With LDA, we obtain for antipolar orthorhombic (Pbca) ZrO2 with Ge on 3.12% of cation sites and uncompensated O vacancies on 1.56% of O sites (0 GPa, Zr31GeO63 quasirandom supercell, single configuration) (remark: not checked against measurements) a ΔE vs. Pca2_1 of -6.9 meV per formula unit.
With a collision-limit estimate on ωB97M-V//PBE0-D3(BJ), we obtain for the gas-phase reaction Ca(triaz)2 → Ca(triaz) + triaz (triaz: 1,3-diisopropyltriazenido) (remark: not checked against measurements) a log10 of the upper-bound first-order rate constant (s⁻¹) in the high-pressure limit at 200 °C of -27.4, a log10 of the upper-bound first-order rate constant (s⁻¹) in the high-pressure limit at 300 °C of -19.0 and a log10 of the upper-bound first-order rate constant (s⁻¹) in the high-pressure limit at 400 °C of -13.1.
Calculations on an O atom (bonded to 2 In and 2 Ga; 3.61 Å from the defect) at interstitial H (charge +1; as a hydroxyl; nearest metals In at 2.4 Å, In at 2.5 Å, In at 2.6 Å, Ga at 3.1 Å and In at 3.1 Å) in amorphous 3:1:1 indium-gallium-zinc oxide with HSE06 on r²SCAN geometries (remark: such values missed their lab check; a learned potential made the glass) yield a ¹⁷O C_Q of 4.48 MHz.
With ωB97M-V//r²SCAN+rVV10, we obtain for an inhibitor layer of trimethoxy(phenyl)silane (bound by SiPh(OMe)3 + H* → SiC8H11O2* + CH4O) on amorphous Al2O3 surface bearing 7.2 OH groups per nm² (lateral cell area: 1.11 nm²) (remark: r2SCAN+rVV10 missed its lab check on layers' densities and losses; one patch of a glass that a learned potential made; sensitive to the site; the full layer is bonded otherwise than a lone molecule; the slab has a lower form) a saturation packing density, limited by available sites or by a loss of over 1.2 eV in energy gain relative to the first molecule of 2.7 molecules per nm².